DFT results

When V substituting for Hf in CrHfAs2 [P-3m1] (1 in 8) is calculated with PET-OMat-S (machine-learned potential), the substitutional energy is 1.5 eV.
When a substitutional Cd impurity at the Fe site (Cd_Fe) in L12 Pd3Fe (1 in every 8 substituted) is calculated with HSE06, the average DOS within approximately ±0.4 eV of the Fermi level is 0.405 states/eV per atom, the spin polarisation of the electronic states near the Fermi level is -31.61 %, the total spin magnetic moment of the cell is 33.12 μB and the highest spin moment of any atom is 3.852 μB.
When a (10-10)-oriented AuIr2La3Mg3 surface [#189] (13.1 Å thick) is calculated with r2SCAN+SOC, the WF is 2.3 eV.
When a (11-20)-oriented ScKS2 surface [#166] (5.7 Å thick) is calculated with HISS (remark: doubtful: it includes the strain energy of another functional's geometry), the surface energy γ is 0.8 J m-2.
We ran vdW-DF-cx on a (10-10)-oriented Al3RuHf2 surface [#194] (9.0 Å thick) and found that its average DOS within approximately ±0.2 eV of the Fermi level is 0.820 states/eV per atom.
We ran r2SCAN+rVV10 on a neutral Te-on-Sn antisite in SnMoTe4 [P-6m2] (24-atom cell, from the pure elements) (remark: doubtful) and found that its E_f is 0.4 eV.
When a (110) film of VRu (about 13 Å thick, with Co for the outermost Ru) is calculated with r2SCAN (remark: doubtful), the WF is 4.1 eV.
When GaIrHfCa [#216] is calculated with PBEsol, the Poisson's ratio (Hill) is 0.310, the longitudinal sound velocity v_l (polycrystalline) is 4.292 km/s, the aggregate shear-wave velocity V_S is 2.252 km/s and the elastic Debye temperature θ_D is 290.0 K.
When a (001)-oriented Cu6Pd5Fe surface [#71] (11.5 Å thick) is calculated with GAM, the magnetization M is 0.3 μ_B/atom.
We ran HISS on a neutral As antisite on the Sb site (As_Sb) (site 2 of 5) in In6AsSb5 [#99] (24-site supercell) and found that its average DOS within approximately ±0.4 eV of the Fermi level is 0.333 states/eV per atom.
When Mo2TaSi4 [#38] is calculated with MACE-MPA-0 (machine-learned potential), the volume per atom is 14 Å3/atom.
When a (001)-oriented Nb4GeSe8 surface [#216] (15.6 Å thick) is calculated with PBEsol, the surface energy γ is 0.4 J m-2.